CaAl$_{2}$As$_{2}$ in R$\bar{3}$m, sheared by +5.4% between the [1$\bar{1}$00] and [11$\bar{2}$0] axes; r2SCAN; energy relative to the unstrained cell 10.99 meV/atom; shear stress 2.792 GPa
chalcopyrite CdSiAs$_{2}$, -2% [001] uniaxial strain; PET-OMAD-S (machine-learned potential); energy relative to the unstrained cell 1.385 meV/atom; uniaxial stress, positive in tension -0.837 GPa